Computed values

Crystal & Case & Functional & Remark & Result \\
\hline
single interstitial Mo atom in a-La$_2$Si$_2$O$_7$ & charge +4, mean over cells' lowest sites & DFT (r2SCAN) & this method missed its lab check; a learned potential made the glass & minimum interatomic distance to Mo 1.79 Å \\
Si vacancy with added 4 H near the interface of HfO2/SiO2 on Si0.75Ge0.25(001) strained to Si & 3.1 Å into the Si0.75Ge0.25 from interface 1, the upper (001) face of Si0.75Ge0.25 against SiO2 & HISS & one site in one model; a nearby site is lower; a lower state of another sort isn't counted; not checked against measurements & binding energy vs. 4 free H atoms (bound if > 0), Fermi energy at the centre of the Si$_{0.75}$Ge$_{0.25}$ gap 13.01 eV \\
amorphous In-Ga-Zn oxide (In:Ga:Zn = 2:3:1) & H on metal at interstitial H (charge -1) & HSE06 on r²SCAN geometries & such values missed their lab check, which had only other elements; a learned potential made the glass; some sites aren't minima in HSE06; some sites include a lasting rearrangement of the glass; most sites probably have a lower form & average absolute value of C_Q(²H) across 32 sites 0.063 MHz; unsigned quadrupolar coupling C_Q of the ²H nucleus, lowest value among 32 sites 0.029 MHz; ²H C_Q magnitude (max. of 32 sites) 0.097 MHz; site-to-site variation in the absolute ²H quadrupole coupling constant C_Q (1σ, 32 sites) 0.018 MHz; magnitude of the ²H quadrupole coupling constant C_Q (e²qQ/h), mean of 3 sites bonded to 1 Ga 0.080 MHz; mean abs(C_Q) of ²H over 5 sites coordinated by 1 Ga and 1 Zn 0.077 MHz \\
clean ($\bar{1}$11) face of ZrO$_2$ in the monoclinic phase & Cl atom (bonded to 2 Zr of the surface) of reacted GeCl4 (split into Cl3Ge (on O and Zr) and Cl (on Zr)), coverage 0.75 per nm² & r²SCAN+rVV10 & other products may be lower & closest Cl–Zr contact distance to the surface 2.63 Å; longest Cl–Zr bond length to the surface 2.99 Å; vertical distance above the highest heavy atom of the adsorbate-free surface 0.9 Å \\